DFT results

According to DFT-LDA, Mo<sub>3</sub>As<sub>2</sub>P (P-62c, #190) has a N(E) within ~0.4 eV of E<sub>F</sub> of 0.423 states/eV per atom, a highest Gamma-point phonon wavenumber of the calculated cell of 379.0 1/cm and a formation energy referenced to the P-6m2 phases of MoP and MoAs of 21.59 meV per atom.